At the r2SCAN+rVV10 level, a free-standing (111) film of 5 cation layers cut from monoclinic (P21/c) Hf0.5Zr0.5O2 (Hf and Zr in alternate planes, at +3% biaxial strain, bare) (remark: the same calculation in HSE06 missed its lab check; the k-mesh can miss a band edge) shows a mean bulk-based ionization potential (IP) of the top and bottom surfaces of 7.07 eV. At the HSE06 on r2SCAN+rVV10 geometries level, a free-standing wurtzite (P6_3mc) GaN(112̄0) slab with 5 cation layers (bare surfaces) (remark: this method missed its lab check; the k-mesh can miss a band edge) shows a mean bulk-based ionization potential (IP) of the top and bottom surfaces of 6.59 eV. According to one-shot HSE06 on r2SCAN+rVV10 orbitals and geometries, the 6-cation-layer brookite TiO₂(100) slab in vacuum (indices based on a 9.2 × 5.4 × 5.1 Å unit cell, -2% in-plane biaxial strain, no adsorbates) (remark: not checked against measurements; the k-mesh can miss a band edge) has an ionisation energy I (mean of top and bottom faces) of 8.74 eV. According to HSE06 on r2SCAN+rVV10 geometries, a polar o-phase (Pca21) HfO₂ (011) film with 6 layers of metal ions and vacuum on both sides (c-axis polarization, 1×2 surface periodicity, positive face gaining and negative face losing 1 O²⁻ per 74 Å²) (remark: this method missed its lab check; the k-mesh can miss a band edge) has an ionization energy from the bulk VBM at the positive polar surface of 6.97 eV and an E_vac − E_VBM(bulk) at the negative polar surface of 7.67 eV.